First-principles data

HSE predicts that L12 Ni3Sn (space group Pm-3m, cubic) has a density of states N(E) averaged over approximately E_F ± 0.2 eV of 0.427 states/eV per atom and an average Fermi velocity of 2.331 10⁵ m/s.
r²SCAN+rVV10 gives ScGeSbTe4 (space group R3m, rhombohedral) an a-axis length of 4.173 Å, a c of 41.92 Å, a theoretical density of 5.909 g/cm³, an average nearest-neighbor distance of 2.895 Å, a shortest center-to-vertex distance in the Ge coordination polyhedron of 2.810 Å and a largest Ge–ligand distance in the first coordination shell of 2.810 Å.
rVV10 predicts that silver tungsten sulfide (Ag2WS4) (space group I-42m, tetragonal) (remark: without LO-TO splitting) has a highest optical phonon frequency at Γ of 426 cm-1.
GGA-PBEsol gives Ti4Pt4In2BiSb (space group I-4, tetragonal) (under uniaxial strain of +4.5% in the [110] direction) an E_strained − E_unstrained of 18.11 meV per atom and a uniaxial stress σ (positive in tension) of 6.628 GPa.
MACE-MPA-0 (machine-learned potential) predicts that the barium oxide Ba4O3 (space group P-43m, cubic) (under biaxial strain of +3.6% in the (111) plane, other dimensions fixed) (remark: without LO-TO splitting) has a highest optical phonon frequency at Γ of 281 cm-1.
GGA-PBEsol predicts that Sn2Pb2S3Se (space group Cm) has an atomic volume of 25 Å3/atom.
GGA-PBEsol gives Cs3Li3Bi2 (space group R-3m) an atomic volume of 40 Å3/atom.
r²SCAN gives the gold bismuth tungsten oxide AuBiW2O8 (space group I-4, tetragonal) (remark: doubtful: two programs disagree under PBEsol) a m_e* of 1.11 m_0.